DFT results

Compound	Case	Method	Remark	ΔBE(In 3d) relative to the In mean in the defect-free film [eV]
amorphous InGaZnO4 with a low mass density of 5.53 g cm⁻³	In atom (with a share of the trapped electrons; neighbours O at 2.07 and 2.21 Å; nearest metal Ga at 2.78 Å; 3.59 Å from the defect) at interstitial H (charge -1; as a hydroxyl; nearest metals In at 2.6 Å, Ga at 2.6 Å, Ga at 3.1 Å, In at 3.3 Å and Ga at 3.4 Å)	r²SCAN ΔSCF	not checked against measurements; a learned potential made the glass; metals trap two of the electrons, and in HSE06 such forms are almost never as stable as charge +1; without the cell's charged background, about 0.2 eV higher per unit of positive charge	0.01